r2SCAN on HSE06 geometries predicts that Tc on In's site in bixbyite In2O3 in Ia-3 (charge +3, spin 1/2, on the In site with 6 O at a mean 2.19 Å, about C2 symmetry) has a net spin on all the In atoms of 0.03 electrons, a net spin on all the O atoms of 0.21 electrons and a net spin on all the Tc atoms of 0.76 electrons.
DD-PBE0 on HSE06 geometries gives an In vacancy complexed with O incorporated on the P sublattice in zincblende indium phosphide in F-43m (charge -1, spin 1/2, about Cs symmetry) a net spin on all the In atoms of 0.05 electrons, a net spin on all the O atoms of 0.00 electrons and a net spin on all the P atoms of 0.95 electrons.
HSE06 gives In on Si's site next to Se on Si's site in diamond cubic Si in Fd-3m (charge 0, spin 1/2, about C3v symmetry) (remark: probably depends on the cell's size) a net spin on all the In atoms of 0.02 electrons, a net spin on all the Se atoms of 0.03 electrons and a net spin on all the Si atoms of 0.95 electrons.
r2SCAN on HSE06 geometries gives In incorporated on the Zr sublattice in monoclinic zirconia (charge +1, spin 1, about C1 symmetry) (remark: a lower, rearranged state exists) a net spin on all the In atoms of 0.00 electrons, a net spin on all the O atoms of 2.08 electrons and a net spin on all the Zr atoms of -0.08 electrons.